{"compound": "SrAu4In5 intermetallic", "space_group": "#12", "method": "r2SCAN meta-GGA", "plasma frequency [eV]": 4.46, "rms Fermi velocity [×10⁵ m/s]": 8.17, "resistivity times mean free path [×10⁻¹⁶ Ω m²]": 21.4, "lowest plasma frequency [eV]": 3.18, "highest plasma frequency [eV]": 5.12, "resistivity times mean free path along best axis [×10⁻¹⁶ Ω m²]": 16.1}
{"compound": "HfIrZn intermetallic", "space_group": "#63", "method": "r2SCAN meta-GGA", "plasma frequency [eV]": 5.14, "rms Fermi velocity [×10⁵ m/s]": 7.21, "resistivity times mean free path [×10⁻¹⁶ Ω m²]": 14.2, "lowest plasma frequency [eV]": 3.59, "highest plasma frequency [eV]": 6.47, "resistivity times mean free path along best axis [×10⁻¹⁶ Ω m²]": 10.1}
{"compound": "CaZn2Al6", "space_group": "P4/mmm", "method": "r2SCAN meta-GGA", "plasma frequency [eV]": 6.96, "rms Fermi velocity [×10⁵ m/s]": 9.11, "resistivity times mean free path [×10⁻¹⁶ Ω m²]": 9.86, "lowest plasma frequency [eV]": 4.31, "highest plasma frequency [eV]": 7.95, "resistivity times mean free path along best axis [×10⁻¹⁶ Ω m²]": 7.68}
{"compound": "Sc4SnSe3 (scandium tin selenide)", "space_group": "#139", "method": "r2SCAN meta-GGA", "plasma frequency [eV]": 4.08, "rms Fermi velocity [×10⁵ m/s]": 5.64, "resistivity times mean free path [×10⁻¹⁶ Ω m²]": 17.0, "lowest plasma frequency [eV]": 3.95, "highest plasma frequency [eV]": 4.15, "resistivity times mean free path along best axis [×10⁻¹⁶ Ω m²]": 16.8}
{"compound": "ThCr2Si2-type TlCo2S2", "space_group": "#139", "method": "r2SCAN meta-GGA", "plasma frequency [eV]": 2.21, "rms Fermi velocity [×10⁵ m/s]": 3.05, "resistivity times mean free path [×10⁻¹⁶ Ω m²]": 33.1, "lowest plasma frequency [eV]": 0.33, "highest plasma frequency [eV]": 2.70, "resistivity times mean free path along best axis [×10⁻¹⁶ Ω m²]": 22.3}
{"compound": "UFe2Ge2", "space_group": "I4/mmm", "method": "r2SCAN meta-GGA", "plasma frequency [eV]": 3.76, "rms Fermi velocity [×10⁵ m/s]": 4.01, "resistivity times mean free path [×10⁻¹⁶ Ω m²]": 16.2, "lowest plasma frequency [eV]": 3.54, "highest plasma frequency [eV]": 4.15, "resistivity times mean free path along best axis [×10⁻¹⁶ Ω m²]": 13.4}
{"compound": "La4SbAs2P", "space_group": "#10", "method": "r²SCAN+rVV10", "plasma frequency [eV]": 0.53, "rms Fermi velocity [×10⁵ m/s]": 3.02, "resistivity times mean free path [×10⁻¹⁶ Ω m²]": 579, "lowest plasma frequency [eV]": 0.51, "highest plasma frequency [eV]": 0.57, "resistivity times mean free path along best axis [×10⁻¹⁶ Ω m²]": 529}
{"compound": "MgPd6Sn", "space_group": "P4/mmm", "method": "r2SCAN meta-GGA", "plasma frequency [eV]": 4.51, "rms Fermi velocity [×10⁵ m/s]": 4.12, "resistivity times mean free path [×10⁻¹⁶ Ω m²]": 11.7, "lowest plasma frequency [eV]": 4.44, "highest plasma frequency [eV]": 4.63, "resistivity times mean free path along best axis [×10⁻¹⁶ Ω m²]": 11.7}
{"compound": "K4P3", "space_group": "Cmcm", "method": "r²SCAN+rVV10", "plasma frequency [eV]": 1.39, "rms Fermi velocity [×10⁵ m/s]": 2.77, "resistivity times mean free path [×10⁻¹⁶ Ω m²]": 73.9, "lowest plasma frequency [eV]": 0.36, "highest plasma frequency [eV]": 2.25, "resistivity times mean free path along best axis [×10⁻¹⁶ Ω m²]": 28.7}
{"compound": "Sr2PdScO6 (strontium palladium scandium oxide)", "space_group": "#14", "method": "r2SCAN meta-GGA", "plasma frequency [eV]": 1.52, "rms Fermi velocity [×10⁵ m/s]": 1.62, "resistivity times mean free path [×10⁻¹⁶ Ω m²]": 36.4, "lowest plasma frequency [eV]": 1.46, "highest plasma frequency [eV]": 1.56, "resistivity times mean free path along best axis [×10⁻¹⁶ Ω m²]": 34.6}
{"compound": "WRuZn intermetallic", "space_group": "#129", "method": "r2SCAN meta-GGA", "plasma frequency [eV]": 3.21, "rms Fermi velocity [×10⁵ m/s]": 4.63, "resistivity times mean free path [×10⁻¹⁶ Ω m²]": 23.4, "lowest plasma frequency [eV]": 1.52, "highest plasma frequency [eV]": 3.79, "resistivity times mean free path along best axis [×10⁻¹⁶ Ω m²]": 16.6}
{"compound": "Ca2Rh2In", "space_group": "C2/c", "method": "r2SCAN meta-GGA", "plasma frequency [eV]": 3.08, "rms Fermi velocity [×10⁵ m/s]": 4.37, "resistivity times mean free path [×10⁻¹⁶ Ω m²]": 23.7, "lowest plasma frequency [eV]": 2.83, "highest plasma frequency [eV]": 3.33, "resistivity times mean free path along best axis [×10⁻¹⁶ Ω m²]": 20.8}
{"compound": "YPd2", "space_group": "Cmcm", "method": "r2SCAN meta-GGA", "plasma frequency [eV]": 4.35, "rms Fermi velocity [×10⁵ m/s]": 6.02, "resistivity times mean free path [×10⁻¹⁶ Ω m²]": 16.3, "lowest plasma frequency [eV]": 4.02, "highest plasma frequency [eV]": 4.81, "resistivity times mean free path along best axis [×10⁻¹⁶ Ω m²]": 12.5}
{"compound": "NbMnPd14 intermetallic", "space_group": "#123", "method": "r2SCAN meta-GGA", "plasma frequency [eV]": 3.87, "rms Fermi velocity [×10⁵ m/s]": 3.12, "resistivity times mean free path [×10⁻¹⁶ Ω m²]": 13.0, "lowest plasma frequency [eV]": 3.39, "highest plasma frequency [eV]": 4.09, "resistivity times mean free path along best axis [×10⁻¹⁶ Ω m²]": 12.0}
{"compound": "CsAgMn2I8 (cesium silver manganese iodide)", "space_group": "#148", "method": "r²SCAN+U+rVV10", "plasma frequency [eV]": 1.00, "rms Fermi velocity [×10⁵ m/s]": 1.62, "resistivity times mean free path [×10⁻¹⁶ Ω m²]": 87.5, "lowest plasma frequency [eV]": 0.67, "highest plasma frequency [eV]": 1.13, "resistivity times mean free path along best axis [×10⁻¹⁶ Ω m²]": 71.3}
{"compound": "Cu5AlGe", "space_group": "P4/mmm", "method": "r2SCAN meta-GGA", "plasma frequency [eV]": 7.88, "rms Fermi velocity [×10⁵ m/s]": 10.3, "resistivity times mean free path [×10⁻¹⁶ Ω m²]": 8.36, "lowest plasma frequency [eV]": 7.39, "highest plasma frequency [eV]": 8.12, "resistivity times mean free path along best axis [×10⁻¹⁶ Ω m²]": 7.89}